Relaxed structures from a DFT study of interstitial F at the Si core of the Lomer edge dislocation in SiC (F-43m)

They can include metastable forms and reference structures, such as a clean host or a free molecule. Learned potentials proposed many of the starting structures, and made any amorphous part.

The defect in the dipole's cell (C280FSi280, charge -1), relaxed in r2SCAN:
561
Lattice="15.3561 -15.482 -1.5404 15.3562 15.482 1.5401 0 0 12.3218" pbc="T T T"
Si 15.297 -13.814 0
C 13.898 -12.65 0
C 16.922 -12.719 0
Si 15.738 -9.394 0
Si 18.809 -9.43 0
Si 12.732 -9.317 0
Si 9.725 -9.204 0.001
C 14.27 -8.263 0
C 17.299 -8.295 0
C 20.403 -8.324 0
C 8.184 -8.192 0.001
C 11.266 -8.205 0.001
Si 6.651 -5.152 0.002
Si 9.727 -5.158 0.001
Si 12.743 -5.078 -0.001
Si 15.741 -4.997 -0.001
Si 18.822 -4.946 0
Si 21.966 -4.879 0
Si 25.121 -4.881 0
C 8.191 -4.171 0.002
C 11.208 -4.068 -0.001
C 5.185 -4.045 0.004
C 14.182 -3.923 -0.004
C 17.223 -3.863 -0.001
C 20.343 -3.789 0
C 26.749 -3.789 0
C 23.546 -3.691 0
Si 9.384 -1.06 -0.024
Si 7.068 -0.999 -0.007
Si 12.293 -0.75 -0.037
Si 4.191 -0.653 0.003
Si 1.128 -0.575 0
Si 15.287 -0.6 -0.002
Si 18.371 -0.519 0
Si 28.733 -0.512 0
Si 21.557 -0.365 0
Si 25.539 -0.363 0
C 15.061 -14.904 1.541
Si 14.064 -11.562 1.54
Si 17.104 -11.625 1.539
C 15.648 -10.483 1.542
C 18.725 -10.539 1.545
C 12.669 -10.371 1.541
Si 8.185 -7.178 1.541
Si 11.271 -7.184 1.541
Si 14.287 -7.197 1.541
Si 17.322 -7.189 1.542
Si 20.421 -7.19 1.545
Si 23.536 -7.207 1.541
C 6.64 -6.171 1.541
C 9.734 -6.174 1.541
C 12.78 -6.122 1.541
C 15.789 -6.084 1.541
C 18.86 -6.065 1.542
C 21.984 -6.029 1.542
Si 8.199 -3.159 1.541
Si 5.271 -2.987 1.541
Si 11.145 -3.024 1.54
Si 14.072 -2.846 1.541
Si 17.113 -2.765 1.541
Si 20.264 -2.667 1.541
Si 26.834 -2.665 1.54
Si 23.548 -2.537 1.54
C 9.629 -2.053 1.54
C 6.799 -2.015 1.541
C 12.497 -1.796 1.54
C 3.937 -1.744 1.541
C 15.493 -1.686 1.54
C 18.574 -1.615 1.54
C 28.529 -1.609 1.54
C 21.778 -1.479 1.54
C 25.318 -1.478 1.54
F 8.851 0.807 1.541
Si 10.464 1.124 1.541
Si 3.007 1.62 1.541
Si 6.159 1.56 1.541
Si 13.388 1.55 1.54
Si 16.436 1.653 1.54
Si 19.445 1.757 1.54
Si 27.641 1.761 1.54
Si 22.255 2.086 1.54
Si 24.83 2.088 1.541
C 11.598 2.601 1.541
C 4.651 2.677 1.541
C 14.779 2.748 1.54
C 7.607 2.76 1.54
C 17.822 2.83 1.54
C 20.702 3.05 1.541
C 26.38 3.051 1.54
C 23.541 3.324 1.54
Si 9.73 5.936 1.541
Si 6.58 5.973 1.54
Si 12.888 6.031 1.541
Si 15.978 6.085 1.541
Si 18.991 6.165 1.541
Si 21.999 6.278 1.541
C 8.172 7.119 1.54
C 11.289 7.127 1.541
C 14.41 7.172 1.541
C 17.451 7.218 1.541
C 20.458 7.277 1.541
Si 19.002 10.422 1.543
Si 12.911 10.534 1.541
Si 16.002 10.498 1.541
C 14.517 11.624 1.541
C 17.569 11.582 1.541
Si 15.312 -13.817 3.08
C 13.911 -12.65 3.081
C 16.96 -12.72 3.08
Si 15.742 -9.393 3.081
Si 18.815 -9.428 3.085
Si 12.733 -9.317 3.081
Si 9.725 -9.204 3.081
C 14.272 -8.263 3.082
C 17.303 -8.296 3.084
C 20.404 -8.316 3.098
C 8.184 -8.192 3.081
C 11.267 -8.206 3.081
Si 6.652 -5.151 3.079
Si 9.728 -5.158 3.081
Si 12.743 -5.078 3.082
Si 15.742 -4.996 3.083
Si 18.822 -4.945 3.083
Si 21.968 -4.878 3.082
Si 25.122 -4.88 3.081
C 8.191 -4.171 3.079
C 11.208 -4.068 3.082
C 5.185 -4.045 3.077
C 14.182 -3.922 3.085
C 17.223 -3.862 3.083
C 20.344 -3.788 3.082
C 26.749 -3.789 3.081
C 23.547 -3.69 3.081
Si 9.384 -1.06 3.105
Si 7.068 -0.998 3.089
Si 12.293 -0.75 3.119
Si 4.191 -0.653 3.078
Si 1.128 -0.575 3.081
Si 15.287 -0.599 3.082
Si 18.371 -0.519 3.081
Si 28.733 -0.512 3.081
Si 21.557 -0.364 3.081
Si 25.539 -0.363 3.081
C 5.895 0.403 3.071
C 2.788 0.521 3.08
C 13.638 0.481 3.087
C 16.691 0.568 3.081
C 19.772 0.672 3.081
C 27.323 0.674 3.081
C 22.728 1.07 3.08
C 24.363 1.071 3.081
Si 8.047 3.628 3.054
Si 11.434 3.736 3.076
Si 4.869 3.788 3.079
Si 14.602 3.844 3.08
Si 17.656 3.918 3.081
Si 20.607 4.102 3.081
Si 26.473 4.103 3.08
Si 23.54 4.29 3.081
C 9.743 4.774 3.071
C 6.516 4.879 3.126
C 12.952 4.903 3.075
C 16.062 4.99 3.08
C 19.051 5.109 3.081
C 22.01 5.272 3.081
C 25.069 5.272 3.081
Si 11.29 8.274 3.079
Si 14.402 8.287 3.08
Si 17.444 8.29 3.081
Si 20.458 8.301 3.081
C 9.74 9.448 3.081
C 12.862 9.406 3.081
C 15.942 9.401 3.08
C 18.954 9.37 3.081
Si 14.639 12.728 3.081
Si 17.7 12.673 3.081
C 16.268 13.817 3.081
C 10.675 0.245 3.156
C 15.066 -14.903 4.621
Si 14.072 -11.562 4.621
Si 17.121 -11.628 4.62
C 18.753 -10.552 4.621
C 15.66 -10.487 4.621
C 12.674 -10.373 4.621
Si 8.185 -7.179 4.62
Si 11.271 -7.185 4.621
Si 14.289 -7.198 4.622
Si 17.325 -7.189 4.624
Si 20.423 -7.187 4.628
Si 23.541 -7.206 4.622
C 6.639 -6.171 4.619
C 9.733 -6.176 4.621
C 12.78 -6.123 4.622
C 15.79 -6.085 4.624
C 18.861 -6.062 4.627
C 21.987 -6.028 4.624
Si 8.191 -3.171 4.623
Si 5.258 -3.001 4.619
Si 11.143 -3.038 4.631
Si 14.07 -2.85 4.633
Si 17.108 -2.762 4.623
Si 20.262 -2.666 4.621
Si 26.834 -2.665 4.621
Si 23.548 -2.536 4.621
C 9.626 -2.077 4.638
C 6.779 -2.036 4.617
C 12.493 -1.809 4.648
C 3.932 -1.748 4.619
C 15.485 -1.683 4.624
C 18.57 -1.613 4.622
C 28.529 -1.609 4.621
C 21.777 -1.478 4.621
C 25.318 -1.478 4.621
Si 10.199 1.394 4.608
Si 6.234 1.452 4.61
Si 3.046 1.606 4.618
Si 13.346 1.581 4.617
Si 16.426 1.657 4.62
Si 19.442 1.758 4.621
Si 27.647 1.76 4.621
Si 22.255 2.086 4.62
Si 24.832 2.087 4.621
C 8.136 2.422 4.596
C 11.61 2.644 4.62
C 4.766 2.668 4.619
C 14.77 2.751 4.62
C 17.819 2.829 4.621
C 20.702 3.05 4.621
C 26.384 3.05 4.621
C 23.543 3.324 4.621
Si 9.734 5.935 4.612
Si 6.582 5.988 4.638
Si 12.892 6.03 4.616
Si 15.98 6.084 4.62
Si 18.991 6.165 4.621
Si 22 6.278 4.621
C 8.177 7.121 4.626
C 11.291 7.123 4.619
C 14.411 7.172 4.619
C 17.452 7.219 4.62
C 20.458 7.277 4.621
Si 19.002 10.422 4.619
Si 12.911 10.533 4.621
Si 16.002 10.497 4.62
C 14.517 11.624 4.621
C 17.569 11.582 4.62
Si 8.174 3.573 6.147
Si 15.314 -13.817 6.161
C 13.914 -12.65 6.161
C 16.966 -12.721 6.161
Si 15.748 -9.397 6.161
Si 18.826 -9.437 6.161
Si 12.736 -9.319 6.161
Si 9.726 -9.205 6.161
C 14.276 -8.267 6.161
C 17.312 -8.302 6.161
C 20.426 -8.341 6.161
C 8.184 -8.193 6.16
C 11.268 -8.208 6.16
Si 6.646 -5.157 6.161
Si 9.724 -5.163 6.163
Si 12.742 -5.083 6.165
Si 15.74 -4.997 6.165
Si 18.818 -4.939 6.162
Si 21.968 -4.876 6.161
Si 25.123 -4.879 6.161
C 8.186 -4.179 6.163
C 5.179 -4.051 6.16
C 11.206 -4.077 6.168
C 14.179 -3.925 6.169
C 17.218 -3.858 6.163
C 20.342 -3.786 6.162
C 26.749 -3.789 6.161
C 23.547 -3.689 6.161
Si 9.346 -1.052 6.162
Si 7.043 -1.029 6.159
Si 4.182 -0.667 6.159
Si 12.212 -0.698 6.164
Si 1.128 -0.577 6.161
Si 15.258 -0.591 6.161
Si 18.36 -0.517 6.161
Si 28.734 -0.513 6.161
Si 21.554 -0.364 6.161
Si 25.539 -0.363 6.161
C 5.897 0.386 6.159
C 10.492 0.36 6.167
C 2.797 0.521 6.161
C 13.585 0.503 6.161
C 16.67 0.572 6.161
C 19.764 0.673 6.161
C 27.326 0.675 6.161
C 22.726 1.07 6.161
C 24.363 1.071 6.162
Si 4.903 3.769 6.159
Si 11.463 3.754 6.159
Si 14.606 3.846 6.161
Si 17.657 3.918 6.161
Si 20.608 4.102 6.161
Si 26.477 4.102 6.161
Si 23.542 4.289 6.161
C 6.584 4.797 6.164
C 9.773 4.777 6.157
C 12.968 4.915 6.16
C 16.065 4.991 6.161
C 19.052 5.109 6.161
C 22.011 5.271 6.161
C 25.071 5.271 6.161
Si 11.292 8.273 6.16
Si 14.403 8.287 6.16
Si 17.444 8.29 6.16
Si 20.458 8.301 6.16
C 9.743 9.449 6.162
C 12.862 9.405 6.161
C 15.942 9.4 6.16
C 18.954 9.37 6.159
Si 14.637 12.727 6.161
Si 17.695 12.67 6.16
C 16.266 13.816 6.161
C 15.065 -14.903 7.701
Si 14.072 -11.562 7.702
Si 17.121 -11.628 7.702
C 18.753 -10.553 7.701
C 15.66 -10.487 7.701
C 12.674 -10.373 7.701
Si 8.183 -7.181 7.701
Si 11.27 -7.188 7.701
Si 14.29 -7.201 7.701
Si 17.326 -7.191 7.699
Si 20.423 -7.187 7.694
Si 23.541 -7.206 7.7
C 6.636 -6.175 7.702
C 9.731 -6.18 7.701
C 12.781 -6.13 7.701
C 15.792 -6.089 7.7
C 18.861 -6.062 7.696
C 21.987 -6.028 7.699
Si 8.186 -3.173 7.702
Si 5.253 -3.006 7.702
Si 11.129 -3.028 7.701
Si 14.051 -2.835 7.701
Si 17.1 -2.76 7.701
Si 20.259 -2.665 7.701
Si 26.834 -2.665 7.702
Si 23.547 -2.536 7.701
C 9.61 -2.059 7.701
C 6.776 -2.04 7.702
C 3.93 -1.751 7.701
C 12.456 -1.775 7.701
C 15.47 -1.676 7.702
C 18.563 -1.611 7.702
C 28.529 -1.609 7.701
C 21.774 -1.478 7.702
C 25.318 -1.478 7.701
Si 6.232 1.44 7.701
Si 10.139 1.426 7.702
Si 3.049 1.603 7.701
Si 13.327 1.59 7.702
Si 16.419 1.659 7.702
Si 19.439 1.758 7.701
Si 27.649 1.76 7.701
Si 22.254 2.087 7.701
Si 24.832 2.087 7.702
C 8.181 2.41 7.701
C 11.595 2.648 7.702
C 4.775 2.662 7.701
C 14.763 2.752 7.702
C 17.815 2.829 7.701
C 20.7 3.049 7.701
C 26.385 3.05 7.701
C 23.542 3.324 7.701
Si 6.615 5.949 7.701
Si 9.746 5.937 7.701
Si 12.899 6.035 7.701
Si 15.982 6.085 7.701
Si 18.992 6.165 7.701
Si 22 6.278 7.701
C 8.185 7.113 7.701
C 11.296 7.124 7.701
C 14.415 7.175 7.701
C 17.453 7.22 7.701
C 20.458 7.278 7.701
Si 18.998 10.418 7.701
Si 12.91 10.532 7.702
Si 15.999 10.495 7.701
C 14.515 11.623 7.702
C 17.566 11.58 7.701
Si 15.312 -13.817 9.242
C 13.911 -12.65 9.242
C 16.96 -12.72 9.242
Si 15.742 -9.395 9.241
Si 18.815 -9.429 9.238
Si 12.733 -9.318 9.242
Si 9.725 -9.205 9.242
C 14.272 -8.265 9.241
C 17.303 -8.297 9.238
C 20.404 -8.317 9.224
C 8.183 -8.193 9.242
C 11.266 -8.207 9.242
Si 6.646 -5.157 9.242
Si 9.724 -5.163 9.24
Si 12.742 -5.083 9.237
Si 15.74 -4.998 9.237
Si 18.821 -4.945 9.238
Si 21.967 -4.878 9.24
Si 25.122 -4.88 9.242
C 8.186 -4.179 9.24
C 5.179 -4.051 9.243
C 11.206 -4.077 9.234
C 14.179 -3.926 9.233
C 17.22 -3.862 9.239
C 20.342 -3.788 9.24
C 26.749 -3.789 9.241
C 23.546 -3.69 9.241
Si 9.346 -1.052 9.241
Si 7.043 -1.029 9.244
Si 4.182 -0.667 9.244
Si 12.213 -0.698 9.238
Si 1.128 -0.577 9.242
Si 15.258 -0.591 9.242
Si 18.36 -0.517 9.242
Si 28.734 -0.513 9.242
Si 21.553 -0.364 9.242
Si 25.539 -0.363 9.242
C 5.897 0.386 9.244
C 10.492 0.36 9.236
C 2.797 0.521 9.242
C 13.585 0.503 9.242
C 16.67 0.572 9.242
C 19.764 0.673 9.242
C 27.326 0.675 9.241
C 22.726 1.07 9.241
C 24.362 1.071 9.242
Si 4.903 3.769 9.244
Si 11.463 3.754 9.244
Si 14.606 3.846 9.242
Si 17.657 3.918 9.242
Si 20.608 4.102 9.242
Si 26.476 4.102 9.242
Si 23.542 4.29 9.242
C 6.585 4.797 9.239
C 9.773 4.777 9.246
C 12.968 4.915 9.243
C 16.065 4.991 9.242
C 19.052 5.109 9.241
C 22.011 5.272 9.242
C 25.071 5.271 9.241
Si 11.292 8.272 9.243
Si 14.402 8.287 9.243
Si 17.443 8.289 9.242
Si 20.455 8.299 9.242
C 9.743 9.448 9.241
C 12.862 9.405 9.242
C 15.941 9.4 9.242
C 18.952 9.368 9.242
Si 14.637 12.726 9.242
Si 17.693 12.667 9.242
C 16.267 13.816 9.242
Si 8.174 3.573 9.256
C 15.06 -14.904 10.782
Si 14.064 -11.562 10.783
Si 17.104 -11.625 10.783
C 15.648 -10.484 10.781
C 18.725 -10.539 10.777
C 12.669 -10.371 10.782
Si 8.184 -7.179 10.783
Si 11.27 -7.185 10.782
Si 14.287 -7.198 10.781
Si 17.321 -7.19 10.78
Si 20.421 -7.19 10.777
Si 23.536 -7.207 10.781
C 6.638 -6.171 10.784
C 9.732 -6.175 10.782
C 12.779 -6.123 10.781
C 15.788 -6.085 10.779
C 18.86 -6.065 10.779
C 21.984 -6.029 10.78
Si 8.191 -3.172 10.78
Si 5.258 -3.001 10.784
Si 11.143 -3.039 10.772
Si 14.07 -2.85 10.769
Si 17.109 -2.764 10.78
Si 20.262 -2.667 10.781
Si 26.833 -2.665 10.782
Si 23.547 -2.537 10.782
C 9.626 -2.077 10.764
C 6.78 -2.036 10.786
C 12.493 -1.809 10.755
C 3.932 -1.748 10.785
C 15.485 -1.684 10.778
C 18.57 -1.614 10.781
C 28.528 -1.609 10.782
C 21.776 -1.479 10.781
C 25.318 -1.478 10.782
Si 10.199 1.394 10.795
Si 6.234 1.452 10.793
Si 3.046 1.606 10.785
Si 13.346 1.581 10.786
Si 16.426 1.657 10.783
Si 19.442 1.758 10.782
Si 27.647 1.76 10.782
Si 22.255 2.087 10.782
Si 24.832 2.088 10.782
C 8.136 2.422 10.807
C 11.61 2.644 10.784
C 4.766 2.668 10.784
C 14.77 2.751 10.782
C 17.819 2.83 10.782
C 20.702 3.05 10.782
C 26.384 3.05 10.782
C 23.542 3.324 10.782
Si 9.734 5.935 10.791
Si 6.582 5.987 10.765
Si 12.891 6.03 10.787
Si 15.979 6.084 10.783
Si 18.991 6.165 10.782
Si 21.999 6.278 10.782
C 8.177 7.121 10.777
C 11.29 7.123 10.784
C 14.411 7.172 10.785
C 17.451 7.219 10.783
C 20.457 7.277 10.783
Si 18.998 10.418 10.783
Si 12.91 10.533 10.782
Si 16 10.496 10.783
C 14.516 11.624 10.782
C 17.566 11.58 10.783
C 10.674 0.244 12.247
C 5.895 0.403 12.332
C 2.788 0.521 12.323
C 13.638 0.481 12.316
C 16.691 0.568 12.321
C 19.772 0.672 12.322
C 27.323 0.674 12.322
C 22.728 1.07 12.321
C 24.363 1.071 12.322
Si 8.048 3.627 12.348
Si 11.434 3.736 12.327
Si 4.869 3.788 12.324
Si 14.602 3.844 12.323
Si 17.656 3.918 12.322
Si 20.607 4.102 12.322
Si 26.473 4.102 12.322
Si 23.54 4.29 12.322
C 9.743 4.774 12.332
C 6.516 4.878 12.277
C 12.952 4.903 12.328
C 16.062 4.99 12.323
C 19.051 5.109 12.322
C 22.01 5.272 12.322
C 25.069 5.272 12.322
Si 11.29 8.274 12.324
Si 14.402 8.287 12.323
Si 17.443 8.29 12.323
Si 20.457 8.301 12.323
C 9.74 9.448 12.322
C 12.861 9.406 12.322
C 15.941 9.401 12.323
C 18.953 9.37 12.324
Si 14.637 12.727 12.322
Si 17.695 12.67 12.323
C 16.266 13.816 12.322
